We ran r2SCAN meta-GGA on Rh₅GeSi₂ [Pbam, no. 55] and found that its ρλ product along the least favorable axis is 29.4 ×10⁻¹⁶ Ω m².
We ran r2SCAN meta-GGA on Fe2Co [P4/mmm] and found that its ρλ product along the least favorable axis is 12.0 ×10⁻¹⁶ Ω m² and its current spin polarisation P is 81 %.
We ran r2SCAN meta-GGA on Sr2AgAu3 [Cm] and found that its ρλ product along the least favorable axis is 28.1 ×10⁻¹⁶ Ω m².
When Al₂AgSc [Pnma, no. 62] is calculated with r2SCAN meta-GGA, the ρλ product along the least favorable axis is 124 ×10⁻¹⁶ Ω m².